First-principles data

hexagonal RuB2S3 [P6322], (11-22) slab
functional: r²SCAN
surface energy per unit area: 0.71 J/m2

tetragonal CdAgSb2O7 [P-4m2]
functional: r²SCAN
calculated lowest direct bandgap: 0.44 eV